Computed values

Co3La3Sn in No. 176; r²SCAN; abs(m_spin) on La (SOC) 0.17 μB; abs(m_spin) on Co (SOC) 1.59 μB